DFT results

Compound, Symmetry, Case, Functional, Result
In8Te2Se5S, Pm, "2D sheet, 1 layer", PBE0@PBE, electron affinity 3.73 eV
Sn3SeS5, -, 2D sheet, PBEsol, formation energy -0.41 eV per atom